{"formula": "cubic perovskite F3KNi", "xc": "r2SCAN+U+rVV10", "volume [Å3/atom]": 12.8}
{"formula": "NaLi2AsO4", "sg": "I-42m", "xc": "HSE06", "theoretical min. direct gap [eV]": 6.39}